With DD-RSH-CAM, we obtain for an interstitial Mg atom in HfZrO₄ in Cmmm (remark: this charge state isn't settled) a distance from the Mg atom to its nearest neighbour, O (charge -2) of 1.91 Å.